α-cristobalite SiO₂(101) surface with 4.9 single silanol groups per nm², C atom (in a molecule with no bond to the surface; bonded to 2 H, N and C; one of 2 alike) of intact adsorbed tetramethylethylenediamine, surface concentration Γ = 0.61 nm⁻² by r²SCAN ΔSCF on r²SCAN+rVV10 geometries (remark: not checked against measurements) -> core-level C 1s binding-energy shift (relative to C bonded to 2 H, N and C in gaseous tmeda) 1.02 eV, initial-state part of the C 1s shift (relative to C bonded to 2 H, N and C in gaseous tmeda) 1.61 eV, final-state (screening) part of the C 1s shift (relative to C bonded to 2 H, N and C in gaseous tmeda) -0.59 eV
amorphous indium gallium oxide with an atomic In:Ga ratio of 1:2, O atom (bonded to 1 In and 2 Ga; 3.53 Å from the defect) at interstitial H (charge -1; as H on metal; nearest metals Ga at 1.7 Å, Ga at 1.9 Å, In at 3.3 Å, Ga at 3.4 Å and Ga at 3.4 Å) by r2SCAN (remark: not checked against measurements; a learned potential made the glass; usually not the lowest form at this charge; without the cell's charged background, about 0.2 eV higher per unit of positive charge; with the core hole its sign may differ) -> initial-state O 1s binding energy relative to the average for oxygen in the defect-free film -0.39 eV, defect-induced initial-state shift in the O 1s binding energy of the same atom -0.07 eV